CH2OH on the Al-terminated (100) surface of NiAl; RPBE//rev-vdW-DF2 (remark: the same calculation in rev-vdW-DF2 missed its lab check); formation energy (against CH4(g), H2O(g) and H2(g)): 0.73 eV